{"compound": "D019 InNi3", "system": "point defect Au_In, 1/6 substitution", "method": "HSE", "remark": "doubtful: the cells may be in different spin or electronic states, so their differences needn't come from the stated change", "density of states within about 0.4 eV of the Fermi level [states/eV per atom]": 0.258, "spin polarisation near the Fermi level [%]": -14.38, "net spin moment of the cell [μB]": 12.8, "largest spin moment on one atom [μB]": 0.882}
{"compound": "MgO", "space_group": "Fm-3m", "lab value": "band gap = 7.8 eV (rock-salt, approximate)", "method": "DD-PBE0", "theoretical widest gap near the Fermi level [eV]": 7.998, "theoretical gap between filled and empty levels [eV]": 7.998}
{"compound": "Hf3ZrS7Se", "space_group": "P3m1", "system": "Sn substituting for Hf (site 2 of 3), 1 in 12", "method": "r2SCAN+D3(BJ)", "substitution energy [eV]": 4.2}
{"compound": "L10 NiFe", "space_group": "P4/mmm", "system": "(110) surface, 8.7 Å film", "method": "r2SCAN+rVV10", "net magnetic moment [μB/atom]": 1.8}
{"compound": "Mg3Hg2STe3Se", "space_group": "Pm, no. 6", "method": "HSE", "remark": "doubtful: it includes the strain energy of another functional's geometry", "energy of mixing from Hg2Mg3SSe4 and Hg2Mg3STe4 in the R3m structure [meV/atom]": -0.957}
{"compound": "In2BaSb", "space_group": "P4mm, no. 99", "system": "neutral point defect V_In, calculated in a cell of 32 atoms", "method": "GGA-PBEsol", "density of states within about 0.4 eV of the Fermi level [states/eV per atom]": 0.294}
{"compound": "PtBa6S5(010) slab", "space_group": "C2/m, no. 12", "system": "thickness t = 6.7 Å", "method": "HSE", "surface energy [J/m2]": 0.8}
{"compound": "GaTi(001) slab", "space_group": "I4_1/amd, no. 141", "system": "thickness t = 19.2 Å", "method": "r²SCAN", "density of states within about 0.2 eV of the Fermi level [states/eV per atom]": 0.644}